DFT results

PET-OMat-S (machine-learned potential) run on orthorhombic RuNi6Pd2 (Immm) finished: average volume per atom = 12.2 Å3/atom